DFT results

MgMn4Si8O22 (space group P1)
functional: r²SCAN+U
calculated volume deformation potential of the minimum direct band gap: 1.66 eV
d ln μ/d ln V of the magnetic moment μ: 0.10
bulk modulus of elasticity: 71.5 GPa